First-principles data

PET-OMAD-S (machine-learned potential) run on Ti2Nb2CN3 [I4/mmm] finished: highest zone-centre vibration of the computed cell = 749.9 cm⁻¹, energy of mixing from TiNbN2 and TiNbC2 in the P4/mmm structure = -19.84 meV/atom
PBE run on AgAlSSe [Cc, monoclinic] finished: highest zone-centre vibration of the computed cell = 410.5 cm⁻¹, hole mass (harmonic mean over directions) = 0.493 m_e
AM05 run on Tl2SrPbI6 [C2/m] finished: highest zone-centre vibration of the computed cell = 133.7 cm⁻¹, energy of mixing from TlPbI3 and TlSrI3 in the Cmcm structure = 1.169 meV/atom
MACE-MPA-0 (machine-learned potential) run on Ba2ZrTiO6 [Fm-3m] finished: highest zone-centre vibration of the computed cell = 736.6 cm⁻¹
r2SCAN run on Sr3NBi [Pm-3m, cubic] finished: highest zone-centre vibration of the computed cell = 383.0 cm⁻¹
PBE run on chalcopyrite MgSnP2 finished: highest zone-centre vibration of the computed cell = 349.5 cm⁻¹
PBE+D3(BJ) run on AlSb finished: highest zone-centre vibration of the computed cell = 342.0 cm⁻¹
PBE run on Zn4SO3 [P-43m, cubic] finished: highest zone-centre vibration of the computed cell = 445.6 cm⁻¹, energy of mixing from ZnO and ZnS in the F-43m structure = 74.35 meV/atom
PET-MAD-S 1.6 (machine-learned potential) run on Zr2GeSi3N8 [Pm, monoclinic] finished: highest zone-centre vibration of the computed cell = 1036 cm⁻¹
PET-OMat-S+D3(BJ) (machine-learned potential) run on HfZr3Si2N8 [Pm] finished: highest zone-centre vibration of the computed cell = 958.1 cm⁻¹
LDA run on AlGa3P4 [P-43m, cubic] finished: highest zone-centre vibration of the computed cell = 438.4 cm⁻¹, energy of mixing from GaP and AlP in the F-43m structure = 2.386 meV/atom
GFN1-xTB (tight binding) run on Al8P6SbAs [R3m] finished: highest zone-centre vibration of the computed cell = 467.7 cm⁻¹
MACE-MPA-0 (machine-learned potential) run on Si3GeO8 [C2] finished: highest zone-centre vibration of the computed cell = 1153 cm⁻¹, energy of mixing from SiO2 and GeO2 in the P43212 structure = 3.987 meV/atom
MACE-MPA-0 (machine-learned potential) run on Ge finished: highest zone-centre vibration of the computed cell = 273.9 cm⁻¹
PBE run on InGa3Te4 [I422] finished: highest zone-centre vibration of the computed cell = 216.8 cm⁻¹
PBEsol run on CuAu-ordered InGaSb2 finished: highest zone-centre vibration of the computed cell = 203.7 cm⁻¹, energy of mixing from InSb and GaSb in the F-43m structure = 13.60 meV/atom
PBE run on Zn5CdS6 [P31m, trigonal] finished: highest zone-centre vibration of the computed cell = 318.8 cm⁻¹, energy of mixing from CdS and ZnS in the P63mc structure = 6.332 meV/atom
PET-MAD-S 1.6 (machine-learned potential) run on GaBNP [P3m1, trigonal] finished: highest zone-centre vibration of the computed cell = 852.0 cm⁻¹
PBE run on Pt2Se3S, ultrathin sheet finished: highest zone-centre vibration of the computed cell = 309.6 cm⁻¹
PET-OMat-S (machine-learned potential) run on Y8BiSb3S6 [P-6m2, hexagonal] finished: highest zone-centre vibration of the computed cell = 322.7 cm⁻¹, energy of mixing from Y4Sb2S3 and Y4Bi2S3 in the P-6m2 structure = 4.976 meV/atom
PBE run on AlGa3Sb4 [P-43m, cubic] finished: highest zone-centre vibration of the computed cell = 299.1 cm⁻¹, energy of mixing from GaSb and AlSb in the F-43m structure = 3.261 meV/atom
MACE-MPA-0 (machine-learned potential) run on SnC2Si2 [Cm, monoclinic] finished: highest zone-centre vibration of the computed cell = 829.1 cm⁻¹
PET-MAD-S 1.6 (machine-learned potential) run on ScBN2 [P3m1, trigonal] finished: highest zone-centre vibration of the computed cell = 1242 cm⁻¹
revPBE run on HfZrO4 [I41/a, tetragonal] finished: highest zone-centre vibration of the computed cell = 682.8 cm⁻¹, energy of mixing from ZrO2 and HfO2 in the P42/nmc structure = -0.148 meV/atom
PBEsol run on SnPbSe2 [P4/mmm, tetragonal] finished: highest zone-centre vibration of the computed cell = 104.6 cm⁻¹
GFN1-xTB (tight binding) run on ScAl2Ga3As6 [P31m, trigonal] finished: highest zone-centre vibration of the computed cell = 380.7 cm⁻¹
PET-OMat-S (machine-learned potential) run on HfV2TiO8 [Cmm2, orthorhombic] finished: highest zone-centre vibration of the computed cell = 766.9 cm⁻¹
r2SCAN run on La3GdPt4Bi4 [P-43m] finished: highest zone-centre vibration of the computed cell = 148.8 cm⁻¹, largest spin moment on one atom = 7.048 μB, energy of mixing from GdPtBi and LaPtBi in the F-43m structure = 4.685 meV/atom
rVV10 run on Al5BN6 [P-62m] finished: highest zone-centre vibration of the computed cell = 1008 cm⁻¹
SevenNet-l3i5 (machine-learned potential) run on HfSnS3O [Cm] finished: highest zone-centre vibration of the computed cell = 639.8 cm⁻¹
MACE-MPA-0 (machine-learned potential) run on Ba3PbTi4O12 [I4mm] finished: highest zone-centre vibration of the computed cell = 768.0 cm⁻¹, energy of mixing from PbTiO3 and BaTiO3 in the P4mm structure = 0.430 meV/atom
GFN1-xTB (tight binding) run on SnSi2Ge [P3m1, trigonal] finished: highest zone-centre vibration of the computed cell = 373.9 cm⁻¹, energy of mixing from SnSi3 and SnGe3 in the P3m1 structure = -27.55 meV/atom